Calculated properties

formula; symmetry; case; method; remark; result; lab value
NaCd2AlTe4; I-42m; -; AM05; -; electron effective mass 0.13 m_0; -
rhombohedral ScCuO2; -; biaxial ε∥ = +4.5%, (0001) plane; rigid-ion Morse (force field); -; "strain energy 38.67 meV atom⁻¹; average of the two in-plane principal stresses (tension taken as positive) 9.918 GPa"; -
pyrite-type SiN2; -; uniaxial strain ε = +1.2% along [001]; mBEEF; -; V/N 7.3 Å^3/atom; -
In2Ga2PSb3; R-3m; -; SevenNet-0 (machine-learned potential); without LO-TO splitting; highest phonon wavenumber at q = 0 (without LO–TO splitting) 146 cm⁻¹; -
NaHSe; Ama2; -; r²SCAN+D3(BJ); doubtful: it relaxed to a cell whose proportions differ from the given one's by over 8%; electron effective mass 0.32 m_0; -
CuInSn2O6; R3; +2% uniaxial strain along [11-20]; MS2; doubtful: the average over energy may be far from the value at the Fermi level itself, and can even change the other way; mean density of states in a window of roughly ±0.2 eV centred on EF 0.537 states/eV per atom; -
Co4Ag3; I4/mmm; -; PBEsol; -; "density ρ 10.04 g/cm^3; mean NN distance 2.492 Å; cell length a 2.707 Å; c 25.23 Å; Co-site bond length averaged over the 12 nearest neighbours 2.589 Å"; -
bct Sn; I4/mmm; -; r²SCAN; -; "mean density of states in a window of roughly ±0.2 eV centred on EF 0.501 states/eV per atom; mean Fermi velocity ⟨vF⟩ 16.07 10⁵ m/s; isotropic shear modulus μ (Hill approximation) 5.88 GPa; E_Hill 16.97 GPa; elastic stiffness constant C11 59.26 GPa; elastic stiffness constant C12 50.67 GPa"; Sn (I41/amd): shear modulus 20.8 GPa, Young's modulus 44.3 GPa (298 K)